Simulation summary

compound  case  functional  remark  reaction energy of the conversion [eV]
clean MgO(100) slab  reaction Mg* + TaF5(g) → [1 Ta in Mg's place, with 3 F adsorbed]* + MgF2(g) at a top Mg atom (originally bonded to 5 O), 1.41 nm² slab cell  HSE06-D3(BJ)//r²SCAN+rVV10  not checked against measurements  0.10
clean Cr2O3(01-12) slab  reaction Cr* + MoF6(g) → [1 Mo in Cr's place, with 3 F adsorbed]* + CrF3(g) at a top Cr atom (originally bonded to 5 O), 1.32 nm² slab cell  rev-vdW-DF2//r²SCAN+rVV10  not checked against measurements  -0.50
clean Cu2O(111) slab  reaction Cu* + BBr3(g) → [1 B in Cu's place, with 2 Br adsorbed]* + CuBr(g) at a top Cu atom (originally bonded to 1 O), 1.24 nm² slab cell  RPBE//r²SCAN+rVV10  not checked against measurements; another spin state is close in energy; its electronic state is in doubt  -2.16